r²SCAN gives CrZn$_2$ in P6$_3$/mmc, #194 a total magnetic moment per atom of 0.00 μB per atom.